Computed values

non-crystalline Al₀.₇₆Mg₀.₂₄O₁.₃₈ by r2SCAN+rVV10 (remark: a learned potential made the glass) → mass density (ρ) 3.056 g/cm^3, Young's modulus 139.756 GPa, average coordination number of the cations 4.516, bond length (mean) 1.854 angstrom, E_form -3.164 eV/atom
non-crystalline Y–O (40 at.% Y and 60 at.% O), boron interstitial, avg. over sites by HSE (remark: this method failed its lab check; a learned potential made the glass; the carrier often lies away from the defect) → trap level E_t − E_v (3+/2+) 4.15 eV, trap depth E_c − E_t (3+/2+) 1.05 eV, trap level E_t − E_v (2+/+) 3.68 eV, trap depth E_c − E_t (2+/+) 1.51 eV
non-crystalline Si–N–O (40 at.% Si, 40 at.% N and 20 at.% O), antimony-on-silicon substitution, avg. over sites by r²SCAN (remark: the same calculation in HSE06 failed its lab check in oxides; a learned potential made the glass) → trap level E_t − E_v (+/0) 0.63 eV, trap level E_t − E_v (0/−) 1.10 eV, trap level E_t − E_v (+/−) 0.87 eV
amorphous Hf65Nb35 oxide by r2SCAN with HSE06's shift (remark: a learned potential made the glass) → calculated optical band gap E_g from the Tauc plot 4.311 eV, refractive index n at λ = 633 nm 2.184
non-crystalline As₀.₀₈Te₀.₆S₀.₃₂ by r2SCAN+rVV10 (remark: a learned potential made the glass; this method failed its lab check; its conductivities tend to be low) → Allen-Feldman thermal conductivity at 600 K 0.145 W/(m K)
amorphous Zr58Bi19Ti16Hf7 oxide by r2SCAN+rVV10 (remark: a learned potential made the glass; this method failed its lab check; its conductivities tend to be low) → Allen–Feldman thermal conductivity κ_AF at 300 K 0.866 W/(m K), thermal diffusivity a (T = 300 K) 0.358 mm²/s
non-crystalline Ta₀.₈Y₀.₁₄Zr₀.₀₆O₂.₃₃ by r2SCAN+rVV10 (remark: a learned potential made the glass) → electronic dielectric constant ε_el 4.12, static permittivity ε_s 18.3
non-crystalline Hf₀.₅₇Ta₀.₂₉Zr₀.₁₄O₂.₁₅ by r2SCAN+rVV10 (remark: a learned potential made the glass; this method failed its lab check; its conductivities tend to be low) → Allen-Feldman thermal conductivity at 100 K 0.378 W/(m K), Allen-Feldman thermal conductivity at 150 K 0.521 W/(m K), Allen-Feldman thermal conductivity at 200 K 0.632 W/(m K), Allen-Feldman thermal conductivity at 250 K 0.715 W/(m K), Allen-Feldman thermal conductivity at 400 K 0.854 W/(m K), Allen-Feldman thermal conductivity at 500 K 0.898 W/(m K)